DFT results

With r²SCAN+U+rVV10, we obtain for AlTiSe3 (P21/m) a ρ of 4.43 g/cm^3 and a ΔE vs. competing phases of 1 meV atom⁻¹.

Calculations on YGaMoO6 (P21/c) with r²SCAN+rVV10 yield a ρ of 5.28 g/cm^3, a ΔE vs. competing phases of 18 meV atom⁻¹ and a cohesive energy per atom of 6.08 eV/atom.

With r²SCAN+rVV10, we obtain for AsTeCl (P3c1) a ρ of 4.68 g/cm^3, a ΔE vs. competing phases of 21 meV atom⁻¹ and a cohesive energy per atom of 2.68 eV/atom.

With r2SCAN, we obtain for TaN2 (C2/m) a ρ of 9.60 g/cm^3, a ΔE vs. competing phases of 176 meV atom⁻¹ and a cohesive energy per atom of 6.80 eV/atom.

With r2SCAN, we obtain for Ni2Pd13 (P-1) a ρ of 11.43 g/cm^3, a ΔE vs. competing phases of 12 meV atom⁻¹, a cohesive energy per atom of 4.17 eV/atom and a density of states at the Fermi energy of 1.05 per eV per atom.

Calculations on Mn2SiO4 (Fddd) with r2SCAN yield a ρ of 4.30 g/cm^3, a ΔE vs. competing phases of 10 meV atom⁻¹ and a cohesive energy per atom of 5.62 eV/atom. Experimentally, Mn2SiO4 (Pnma) has a density of 4.1 g/cm³ (293 K).

With r2SCAN, we obtain for Sr3ScInSb4 (P212121) a ρ of 4.78 g/cm^3, a ΔE vs. competing phases of 51 meV atom⁻¹ and a cohesive energy per atom of 3.48 eV/atom.

With r2SCAN, we obtain for MgGa2C2 (P3) a ρ of 4.18 g/cm^3, a ΔE vs. competing phases of 20 meV atom⁻¹, a cohesive energy per atom of 4.59 eV/atom and a density of states at the Fermi energy of 0.14 per eV per atom.